Computed values

Au1 C2 Li1 (P-6m2, #187) | r²SCAN | mean electronic relative permittivity: 5.336 | long-wavelength refractive index (mean over directions): 2.310
Rh3 Ta2 Y1 (P4/mmm, #123) | HSE06 | energy of formation: -0.66 eV per atom
Co1 Hf2 P1 (Amm2, #38) | SevenNet-0 (machine-learned potential) | energy of formation: -0.93 eV per atom
Cs2 Ge1 Hg1 Se4 (I-4, #82) | PBEsol | bulk modulus: 22 GPa
Be3 S2 Se2 Zn1 (R3m, #160), ε_biax = -1.5% in the (0001) plane | PBEsol | static permittivity: 8.2
As3 Cs1 Mg1 Zn3 (Pmm2, #25) | MACE-MPA-0 (machine-learned potential) | volume: 25.0 Å³ per atom
Be1 Se4 Zn3 (Pm, #6) | r2SCAN+D3(BJ)-ATM | computed smallest direct gap: 2.390 eV
Fe4 Mg1 V1 (F-43m, #216), at the lattice parameters of MgTiFe4 | LDA (remark: doubtful) | net moment: 0.96 μB per atom